Computed values

When the reaction O-Mn(C5H5)* + H2S → O-Mn(SH)* + CpH (co-reactant's ligand exchange; following O-H* + MnCp2 → O-Mn(C5H5)* + CpH; the grafted Mn is bonded to one O and one OH of the surface) on silanol-terminated SiO$_2$(101) in the α-cristobalite structure, α$_{OH}$ = 4.9 OH/nm² (single silanols only) (in-plane supercell area 1.63 nm²) is calculated with r²SCAN+rVV10 (remark: not checked against measurements; the reference surface isn't in its lowest form; the reference surface relaxed to a lower form), the adsorption energy before reaction, E(adsorbed) − E(separated) is -0.53 eV, the E$_{rxn}$ (separated products vs. separated reactants) is -0.10 eV, the E$_{rxn}$ with the gaseous product still adsorbed, relative to the separated reactants is -0.92 eV and the E$_{des}$ of the gaseous product is 0.82 eV.
When the band of the umbrella of CH3 bonded to Si (3 modes per cell) at the reacting site after the step N-H* + SiMe3(NMe2) → N-SiMe3* + HNMe2 on aminated monoclinic HfO2(001), with 3.8 bridging NH2 and 3.8 bridging OH per nm² (1.1 nm² cell) is calculated with GGA-PBEsol (remark: such values missed their lab check in r2SCAN+rVV10; the product may have lower forms), the harmonic vibrational frequency (intensity-weighted average) is 1203 cm-1.